Calculated properties

(111)-oriented AuCu3-type GdSn₃ surface; RPBE; hydrogen adsorption energy calculated with the RPBE functional 0.50 eV; nitrogen adsorption energy calculated with the RPBE functional 0.74 eV; DFT-RPBE ΔΔE_ads(H − N) -0.245 eV